Within DD-PBE0 on HSE06 geometries, a substitutional Cd atom in Si (silicon) (charge -1, spin 1/2, about Cs symmetry, nucleus: Si with 3 Si at 2.32 to 2.35 Å and 1 Cd at 2.49 Å, 4.07 Å from the atom with the most spin, mean of 2 alike) (remark: sensitive to the k-mesh; the isotropic part lacks core polarization) is found to have a ²⁹Si isotropic hf coupling (A_xx + A_yy + A_zz)/3 of -9.71 MHz and a ²⁹Si anisotropic hyperfine parameter b (with A∥ = a + 2b) of -5.34 MHz. Interstitial C next to interstitial N in 4H-SiC (P63mc) (4H polytype, charge 0, spin 1/2, about C1 symmetry, nucleus: Si with 4 C at 1.85 to 1.91 Å, 2.44 Å from the atom with the most spin, mean of 2 alike) was studied in DD-PBE0 on HSE06 geometries (remark: this charge is never the stable one; the isotropic part lacks core polarization), where its ²⁹Si isotropic hf coupling (A_xx + A_yy + A_zz)/3 equals -43.7 MHz and its ²⁹Si anisotropic hyperfine parameter b (with A∥ = a + 2b) equals -3.62 MHz. Within PBEsol on HSE06 geometries, a Fe-for-Si substitution in beta-silicon nitride (P63/m) (charge 0, spin 2, about Cs symmetry, nucleus: Si with 4 N at 1.73 Å, 3.05 Å from the atom with the most spin) (remark: the ground state is unsure; the isotropic part lacks core polarization) is found to have a ²⁹Si isotropic hf coupling (A_xx + A_yy + A_zz)/3 of -3.38 MHz and a ²⁹Si anisotropic hyperfine parameter b (with A∥ = a + 2b) of -0.59 MHz.